Within DFT-PBEsol, the (0001) surface of La3Co3Bi in P63/m (4.2 Å film) is found to have an E_surf of 0.9 J/m2.
Within DFT-HSE06, the (0001) Nb₅Mo₄ surface in P3̄m1 (slab thickness = 8.3 Å) (remark: doubtful: it includes the strain energy of another functional's geometry) is found to have an E_surf of 2.8 J/m2.
The (100) surface of Pt7Ag5 in P2/m (11.9 Å film) was studied in HSE12s (remark: doubtful: it includes the strain energy of another functional's geometry), where its E_surf equals 1.5 J/m2.
the (100) LaNi₉In₂ surface in P4/mbm (slab thickness = 4.1 Å) was studied in SevenNet-0 (machine-learned potential), where its E_surf equals 1.5 J/m2.
Within DFT-r2SCAN, the (100) Nb₅Pd₂ surface in I4/mmm (slab thickness = 4.9 Å) is found to have an E_surf of 2.4 J/m2.
the (112̄0) Tl₂MnSnCl₆ surface in R3̄ (slab thickness = 3.7 Å) was studied in MACE-MPA-0 (machine-learned potential) (remark: not the ground state), where its E_surf equals 0.2 J/m2.
Within DFT-r2SCAN, the (101) Hf₄NiSn surface in P4/mcc (slab thickness = 8.4 Å) is found to have an E_surf of 1.7 J/m2.
Within HSE12s, the (110) Sc₅RhAu₄ surface in P4/mmm (slab thickness = 9.4 Å) (remark: doubtful: it includes the strain energy of another functional's geometry) is found to have an E_surf of 1.2 J/m2.
the (110) Ir₅Rh surface in Amm2 (slab thickness = 3.5 Å) was studied in DFT-r2SCAN (remark: doubtful: it includes the strain energy of another functional's geometry), where its E_surf equals 2.7 J/m2.
the (100) CaCo₂SiP surface in I4mm (slab thickness = 7.6 Å) was studied in MACE-MPA-0 (machine-learned potential), where its E_surf equals 1.5 J/m2.
Within DFT-PBEsol, the (001) Ca₂BN₂Cl surface in Pnma (slab thickness = 9.0 Å) is found to have an E_surf of 1.7 J/m2.
Within DFT-r2SCAN, the (001) Cr₄SnS₈ surface in F4̄3m (slab thickness = 10.0 Å) is found to have an E_surf of 0.3 J/m2.
The (110) surface of Ti2Ru5Al3 in P2/m (5.5 Å film) was studied in HISS (remark: doubtful: it includes the strain energy of another functional's geometry), where its E_surf equals 3.2 J/m2.
Within r2SCAN+D3(BJ)-ATM+SOC, the (100) LaAgCuGe₂ surface in I4̄m2 (slab thickness = 8.5 Å) (remark: doubtful: it includes the strain energy of another functional's geometry) is found to have an E_surf of 1.4 J/m2.
the (101̄0) TaNiGa surface in P6̄2m (slab thickness = 21.7 Å) was studied in DFT-HSE06 (remark: doubtful: it includes the strain energy of another functional's geometry), where its E_surf equals 2.8 J/m2.
Within r2SCAN+D3(BJ)-ATM, the (110) RuPt surface in P4/nmm (slab thickness = 5.7 Å) is found to have an E_surf of 3.0 J/m2.
Within DFT-r2SCAN, the (001) Hf₂Zr₃C₂N₃ surface in I4/mmm (slab thickness = 11.4 Å) is found to have an E_surf of 1.4 J/m2.
Within SG4, the (001) TlCdBr₃ surface in Pnma (slab thickness = 22.8 Å) (remark: doubtful: it includes the strain energy of another functional's geometry) is found to have an E_surf of 0.0 J/m2.
the (001) Au₂Al surface in Pnma (slab thickness = 4.4 Å) was studied in DFT (LDA) (remark: doubtful: it includes the strain energy of another functional's geometry), where its E_surf equals 1.6 J/m2.
Within DFT-HSE06, the (010) Hg₂Zn₃Se₄Te surface in R3m (slab thickness = 4.2 Å) is found to have an E_surf of 0.2 J/m2.
Within DFT-PBEsol, the (101̄0) UAu₂ surface in P6/mmm (slab thickness = 8.3 Å) (remark: not the ground state) is found to have an E_surf of 1.7 J/m2.
Within rev-vdW-DF2, the (100) SrPtZn surface in P4/nmm (slab thickness = 10.8 Å) (remark: doubtful: it includes the strain energy of another functional's geometry) is found to have an E_surf of 0.9 J/m2.
Within r2SCAN+D3(BJ), the (112̄0) Ga₂Al₂NP₃ surface in R3m (slab thickness = 3.7 Å) is found to have an E_surf of 0.6 J/m2.
Within MACE-MPA-0 (machine-learned potential), the (112̄0) BaLa₂Co surface in P3̄m1 (slab thickness = 10.1 Å) is found to have an E_surf of 0.6 J/m2.